With hybrid DFT (HSE06), we obtain for the F(i)-Y(Zr) complex in m-zirconia (remark: Y_Zr–F_i can rearrange into a lower defect) a metastable (-/2-) double acceptor level above the valence band of 1.59 eV and a metastable (-/2-) double acceptor level below the conduction band of 3.61 eV.

With DFT (r2SCAN), we obtain for the F(i)-Mg(Hf) complex in m-hafnium oxide (remark: Mg_Hf–F_i can rearrange into a lower defect) a metastable (2-/3-) triple acceptor level above the valence band of 1.29 eV.

With DFT (r2SCAN), we obtain for the Y(Hf)-W(Hf) complex in ordered Hf0.5Zr0.5O2 [Pc] (ordered alloy) a metastable (2-/3-) triple acceptor level above the valence band of 4.25 eV.